r²SCAN gives Cs3LaF6 (space group C2/m) an electronic contribution to the dielectric constant from r2SCAN of 2.14.